Calculated properties

Task: estimate the r2SCAN+rVV10 result for the band of the Si-O stretch of O bonded to Mg and Si (the higher in wavenumber of 2 such; one mode per cell) at the reacting site before the step Mg-O-H* + HfCl4 → Mg-O-HfCl3* + HCl (earlier: MgCp2 binds at O-H and loses Cp as CpH, then H2O replaces the grafted group's Cp with OH, releasing CpH) on α-cristobalite SiO2(101) slab bearing 4.9 single silanols (≡Si-OH) per square nanometer of surface (1.6 nm² cell) (remark: such values missed their lab check in r2SCAN+rVV10; other bonds also changed, which the equation doesn't show).
Answer: ν̃_harm 1102 cm-1 and harmonic frequency with H replaced by D 1101 cm-1